Mg4 O8 Si1 Sn1 in C2/m, No. 12, neutral silicon on the magnesium site (4-fold site), supercell size: 28 atoms by HSE06 -> average displacement of first-nearest-neighbor atoms away from the defect site -0.087 Å, largest displacement magnitude among host-lattice atoms 0.417 Å
Al1 As1 In1 Sb1 (110) in Pmn21, No. 31, film thickness 11.2 Å by SCAN -> electron affinity 3.89 eV
Ca3 In1 N3 (001) in Cmcm, No. 63, film thickness 12.5 Å by r²SCAN+rVV10 -> VBM depth below vacuum 3.69 eV
TiTa5C3 in R3, Zr substituting for Ta (site 2 of 3), 1 in 20 by HSE06 -> substitutional energy 0.60 eV
SnO2 (tin dioxide) in P-3m1, No. 164, free-standing 2D crystal, thickness 1 layer by r2SCAN (remark: doubtful) -> directionally averaged hole effective mass (harmonic mean) 3.420 mₑ
Ag3 Ca4 Cu1 F4 Te4 in I-42m, No. 121 by r2SCAN (remark: doubtful) -> directionally averaged hole effective mass (harmonic mean) 0.532 mₑ
Hf3Ti2Ge3 in P63/mcm, neutral Ge interstitial, 32-atom cell, from the pure elements by HSE06 (remark: doubtful: it includes the strain energy of another functional's geometry) -> E_f 0.65 eV
Au2 Nb3 in I4/mmm, No. 139, cobalt dopant on a gold site, 1 in every 10 substituted by PBEsol -> substitutional energy 0.72 eV
Al1 Au1 Nb1 in P-6m2, No. 187 by r2SCAN -> electronic density of states near the Fermi level (within about 0.4 eV) 0.575 states/eV per atom
MgPb2SSe2 in P3m1 by r²SCAN+rVV10+SOC -> CBM effective mass 0.30 mₑ
Ti4Ga2Sn5Ge in Cm by MACE-MPA-0 (machine-learned potential) -> cell volume per atom 18.9 Å3/atom
BaAlGeF in P4/nmm, (101) surface, 7.7 Å film by r2SCAN -> mean nearest-neighbour (NN) spacing 2.527 Å, slab thickness between the outermost nuclei 6.755 Å, minimum interatomic distance 2.473 Å
Si6C in R3m, neutral C-on-Si antisite (site 5 of 12), 42-atom cell by PBEsol -> electronic density of states near the Fermi level (within about 0.4 eV) 0.125 states/eV per atom
Cs2MgSnTe4 in I-42m, (100) surface, 9.0 Å film by N12-SX -> VBM depth below vacuum 5.69 eV
In1 S1 Sb1 Te2 in Cm, No. 8 by r²SCAN+D3(BJ)-ATM -> cell volume per atom 29.7 Å3/atom
B1 Co1 Ni1 in Fdd2, No. 43 by PBEsol -> K0 254 GPa